First-principles data

Formula	Symmetry	System	Functional	Remark	Result
PbCdSeTe	R3m	uniaxial strain ε = -1.5% along [11-20]	DFT-LDA	-	strain energy 1.153 meV per atom; axial stress under uniaxial loading (tensile positive) -0.916 GPa
TaPbSe2	P-6m2	-3% uniaxial strain along [11-20]	DFT-LDA	doubtful	strain energy 8.833 meV per atom
Pt-Sn compound PtSn4	Ccce	uniaxial strain ε = -1.5% along [001]	GGA-PBEsol	doubtful: the k-mesh, or the interpolation on it, may be too coarse	strain energy 1.427 meV per atom; axial stress under uniaxial loading (tensile positive) -1.483 GPa
Co-Pd compound Co5Pd3	P-6m2	uniaxial strain ε = -0.5% along [0001]	MEAM (force field)	-	strain energy 0.251 meV per atom; axial stress under uniaxial loading (tensile positive) -1.278 GPa